[EAM (force field)] Ti₂CuAg₃ (P6̄m2): bulk elastic modulus = 116 GPa
[r²SCAN] ZnScGaSeS2Te (P1): mean nearest-neighbour (NN) distance of sulfur for a coordination number of 3 = 2.371 Å
[PET-OMAD-S (machine-learned potential)] Ta₂V₅ (I4/mmm), at the lattice parameters of Ta₂Nb₅ (remark: without LO-TO splitting): highest phonon wavenumber at q = 0 (without LO–TO splitting) = 180 1/cm
[HSE] shandite-type Ni₃In₂Se₂: V/N = 17 Å³/atom
[r²SCAN] Sr6As3I2Cl (C2/m): ε_s = 15
[evGW0@r2SCAN] hafnon (HfSiO₄): calculated energy band gap = 8.2 eV; vs measured: HfSiO4 (amorphous): band gap 6.0 eV
[r²SCAN] Co₂HfSi₂ (I4/mmm), +0.75% equibiaxial strain in (100): calculated energy band gap = 0.0 eV
[HSE] Rb₃AgF₄ (Immm): calculated energy band gap = 4.0 eV
[GGA-PBEsol] Mg₃ZnS₄ (P4̄3m): V/N = 22 Å³/atom
[LDA+U] Cu₂CdSiSe₄ (Pmn2₁), +2% strain along the [100] axis, no transverse cell relaxation: calculated smallest direct gap = 0.554 eV
[r2SCAN+rVV10] MgThBr6 (P-31m): hole effective mass m_h* harmonically averaged over directions = 1.744 m_0
[SOGGA] HfPtNiZn (F4̄3m): density of states within about 0.2 eV of the Fermi energy = 0.559 states/eV per atom, Fermi velocity averaged over the Fermi surface = 5.249 10⁵ m/s
[TPSS] MgHg₃Te₄ (P4̄3m): V/N = 36 Å³/atom
[HSE] Sr2PtAu (P4/mmm): V/N = 27 Å³/atom
[PBEsol+D4] zincblende CdS (F4̄3m) (remark: doubtful): average electronic part of the relative permittivity = 6.394, directionally averaged long-wavelength refractive index = 2.529; vs measured: electronic permittivity 5.27 (zincblende), refractive index 2.5 (hawleyite, at 589 nm)
[SevenNet-0 (machine-learned potential)] Ta₅MoCN₅ (P3m1): formation energy per atom = -0.7 eV atom⁻¹